First-principles data

| Crystal | Space group | Case | Method | Remark | Result |
|---|---|---|---|---|---|
| rutile TiO2 | P42/mnm | Ir on Ti's site, net spin 0 μB at charge -1 and 1 μB at charge -2 | HISS | depends on the cell's size; from an extrapolated curve; such values missed their lab check | Franck–Condon energy E_FC in final charge state -2, from the ground-state geometry of initial charge state -1 1.03 eV; S_HR in charge state -2, from the geometry of charge state -1 16 |
| orthorhombic HfO2 | Pca21, No. 29 | Hf-site Ti neighboring a H interstitial, charge -3, spin 1, about C1 symmetry, nucleus: Hf with 7 O at 2.05 to 2.22 Å, 3.46 Å from the atom with the most spin | HSE06 | the electron may be partly the host's own | site spin magnetisation (Voronoi-cell integration) 0.005 electrons; d contribution to the site's PAW-sphere spin magnetisation 0.005 electrons |
| hydroxylated (101) face of α-cristobalite SiO2 with 4.9 OH nm⁻² present as single silanols | - | band of the antisymmetric C-H stretch of CH3 bonded to N (the higher in wavenumber of 2 such; 4 modes per cell) at the reacting site after the step O-SiMe3* + SiH(NMe2)3 → O-SiH(NMe2)2* + SiMe3(NMe2) (earlier: SiMe3(NMe2) binds at O-H and loses NMe2 as HNMe2), simulation cell of 1.6 nm² | rev-vdW-DF2 | such values missed their lab check in r2SCAN+rVV10; the product may have lower forms | mean harmonic wavenumber weighted by IR intensity 3020 cm^-1 |
| reaction Sc(Me-amd)3* → Sc(Me-amd)2* + Me-amd* on Al/Sc-terminated Al3Sc(111) precovered with 10.3 Sc per nm² | - | 2.03 nm² cell, Me-amd: N,N'-dimethylacetamidinate | RPBE//rev-vdW-DF2 | the surface itself rearranges; the program warned about an electronic state | forward activation barrier from the adsorbed reactant 0.40 eV; transition-state level on the energy profile, with the gas-phase reactant as zero -1.98 eV; TS energy shift, covered minus clean surface, gas-referenced -2.36 eV |
| Ru solute occupying a host-atom site in the Σ5 (310)/[001] symmetric tilt GB of fcc Cu | - | Ru boundary coverage Γ = 1/(0.20 nm²), extension normal to the boundary at 0 K with the in-plane lattice clamped, bicrystal with 40 sites, least width 3.6 Å and 12 Å between adjacent boundaries | PBEsol | not checked against measurements | change in peak tensile stress relative to the pristine grain boundary 16.1 % |
| SiH3Cl* → SiH2Cl* + H* on Si-terminated tetragonal WSi2(112) with 9.6 preadsorbed Si atoms/nm² | - | A = 1.24 nm² | RPBE//rev-vdW-DF2 | the surface itself rearranges | reverse reaction barrier with respect to separately adsorbed products 1.27 eV; transition-state level on the energy profile, with the gas-phase reactant as zero 0.62 eV |
| w-AlN | - | Al-on-N antisite, overall spin moment 2 μB when the defect charge is 0, 1 μB when it is -1 | HISS | such values missed their lab check | vertical emission energy for radiative electron capture at charge state 0 1.32 eV; Franck-Condon photoionization energy for electron release from charge -1 2.77 eV; vertical PL energy, valence band hole captured by the defect at q = -1 3.85 eV; vertical excitation energy from the VBM to the defect level, initial charge state 0 5.30 eV |
| NH2- and H-passivated Si(100)-2×1 with one of each per dimer, lined up on opposite sides of the dimer row | - | reaction N-H* + ZrCp(NMe2)3 → N-Zr(C5H5)(NMe2)2* + HNMe2 (first ligand exchange), simulation cell of area 1.18 nm² | rev-vdW-DF2//r2SCAN+rVV10 | not checked against measurements | ΔE_ads of the pre-reaction complex (negative when bound) -0.70 eV; E_rxn (non-interacting reactants to non-interacting products) -0.60 eV; pre-desorption reaction energy E_rxn (vs. separated reactants) -0.79 eV; E_des of the gas-phase product 0.19 eV |
| sapphire (Al2O3) | - | O-site S, charge +1, spin 1/2, about C2 symmetry, nucleus: Al with 5 O at 1.77 to 2.06 Å and 1 S at 2.13 Å, 2.13 Å from the atom with the most spin, mean of 2 alike | r2SCAN on HSE06 geometries | this charge is never the stable one | ²⁷Al C_Q -10.0 MHz; site spin magnetisation (Voronoi-cell integration) -0.004 electrons |
| elementary step CHCH(CH)O* + * → CHCHO* + CH* on Rh(100) | - | - | rev-vdW-DF2 | not checked against measurements | ΔE_rxn (species adsorbed separately) -1.54 eV |
| Si0.5Ge0.5(100)(2×1) with two F per dimer (one on each atom) | - | etch step F2(g) → F (on a further Si and a further Ge) + F (on a further Si), with the surface's Si-Ge parted (the first reaction of F2 near the Si-Ge dimer bond of (*GeF)(*Si)2SiF), near the site: one Ge that starts bonded to F at 1.75, Si at 2.40, Si at 2.47 and Ge at 2.44 Å, 1.22 nm² cell | r2SCAN+rVV10 | one random arrangement of the alloy | zero-point energy correction to the barrier relative to the adsorbed reactant -0.03 eV; ΔZPE (separated reactants → TS) 0.01 eV; zero-point vibrational energy (ZPVE) correction to the pre-reaction adsorption energy 0.03 eV; ZPE correction to the reaction energy (separated reactants → product) 0.05 eV |
| zinc-blende-type AlN alloyed with Sr and Sn at cation fractions of 8.33% and 8.33%, respectively | - | unstressed, disorder represented by a single Al40Sr4Sn4N48 quasirandom cell | r²SCAN | not checked against measurements | energy relative to the wurtzite-type (B4) structure 30.8 meV per formula unit |
| hexagonal MoP | P-6m2, No. 187 | vacancy-assisted Zn migration, replacing phosphorus, with a phosphorus-site vacancy as its partner | RPBE on r2SCAN geometries | the same calculation in r2SCAN missed its lab check | extrinsic diffusion activation energy (fixed vacancy concentration) 1.82 eV |
| Si-O bond breaking by H2O2(aq), without O-O scission, in SiO2 modeled as a SiF3-OSiH3 cluster | - | 3 additional explicit water molecules, 1 M etchant, associative pathway, not the lowest path found | ωB97M-V/SMD//B3LYP-D4 | this method missed its lab check | overall free-energy barrier ΔG‡ (25 °C, largest climb from the reactants or any earlier minimum) 62.8 kJ/mol |
| adsorbate-free Ag(111) | - | band of the antisymmetric deformation of CH3 bonded to Si (mixed with the antisymmetric deformation of CH3 bonded to N; 6 modes per cell) at the reacting site after the step SiMe3(NMe2) → SiMe3* + NMe2*, simulation cell of 1.2 nm² | PBEsol | such values missed their lab check in r2SCAN+rVV10; the product may have lower forms | mean harmonic wavenumber weighted by IR intensity 1368 cm^-1 |
| amorphous multicomponent oxide with In, Ga and Zn cations in a mole ratio of 1:1:2 | - | Zn atom (bonded to 3 O and 1 H; to 4 O without the defect; 1.69 Å from the defect) at an O vacancy with one H 2.1 Å away (charge -1; as H on metal; the missing O was bonded to 1 Ga and 3 Zn; the metals nearest to the vacant site are Ga at 1.5 Å, Zn at 1.7 Å, Zn at 1.8 Å, Zn at 2.0 Å and Zn at 3.3 Å) | LAK on r2SCAN geometries | such values missed their lab check; a learned potential made the glass; it may ionize in a larger cell; metals trap two of the electrons, and in HSE06 such forms are almost never as stable as charge +1 | QCC C_Q for Zn-67 -10.3 MHz |
| wurtzite AlN with 12.5% In and 12.5% Y on the cation sublattice | - | zero pressure, single Al36In6Y6N48 SQS realization, lowest switching path found with all atoms free to move independently, 48 f.u. | LDA | not checked against measurements | ΔE_sw (switching barrier) 81.6 meV per formula unit |
| a 6-atom Rh cluster on bare monoclinic ZrO2(-111) | - | unreacted with the surface | HSE06+D3(BJ)//r2SCAN+rVV10 | the same calculation in r2SCAN+rVV10 missed its lab check | total energy difference, heaped or upright configuration minus flat-lying configuration -0.89 eV |
| CH3CH2I/Ru(0001) (methylcyclopentadienyl precoverage 1.9 nm⁻²) | - | A = 1.59 nm² | rev-vdW-DF2 | this method missed its lab check on clean surfaces | energy of adsorption (negative = exothermic) -1.20 eV |
| cubic TiN | Fm-3m, No. 225 | vacancy-assisted Bi migration, replacing titanium, with a titanium-site vacancy as its partner | RPBE on r2SCAN geometries | not checked against measurements; activation energies built on it missed their lab check | 3D migration barrier 3.26 eV; highest transition-state energy among the impurity hops, referenced to the ground-state impurity–vacancy complex 2.13 eV |
| gallium vacancy near the heterointerface of pseudomorphic Al0.25Ga0.75N grown on GaN(0001) | - | interface 2: N-polar GaN(000-1) in contact with Al0.25Ga0.75N, site 1.0 Å into Al0.25Ga0.75N with 4 N neighbours | r²SCAN | one site in one model; the defect moves or rebonds away from this site; not converged with the cell's size; a broken-symmetry spin state; the same calculation in HSE06 missed its lab check | U_eff (q = +2) -0.77 eV |
| SiGe (F-43m) at a substitutional O doping level of 7.3×10²⁰ cm⁻³ (Si-site dopant fraction x = 3.12%) | - | ordered alloy, neutral dopants in a periodic supercell, undoped r2SCAN lattice parameters, 3m site symmetry, without SOC | LAK on r2SCAN geometries | not checked against measurements; another form is close in energy, and other methods may prefer it | calculated mean position of the second-lowest impurity band in the band gap with respect to the valence band top 0.92 eV; calculated lower edge of the second-lowest in-gap impurity band relative to the valence band maximum 0.52 eV; calculated top of the second-lowest impurity band in the band gap, measured from the valence band maximum 1.07 eV; occupation of the second-lowest in-gap impurity band 0.0 %; O site projection of the second-lowest in-gap defect band 5 %; O-neighbor share of the second-lowest in-gap impurity band 47 % |
| SiH4* → SiH3* + H* on Br-precovered, Si-terminated Mo3Si(110) (7.4 Br/nm²) | - | A = 1.35 nm² | RPBE//rev-vdW-DF2 | it binds differently on the clean surface | TS energy shift, covered minus clean surface, gas-referenced 2.11 eV |
| Si dangling bond (backed by one Ge, one O and one Si) with P in place of the Si near the interface of HfO2/SiO2 on Si0.5Ge0.5(001) strained to Si | - | 0.4 Å deep in Si0.5Ge0.5 from interface 4, the bottom (001) face of Si0.5Ge0.5 in contact with SiO2 | r²SCAN | one site in one model; not checked against measurements | passivation reaction energy (negative if exothermic) exchanging atoms with black P and Si (Fermi level at mid-gap of Si0.5Ge0.5) -0.30 eV |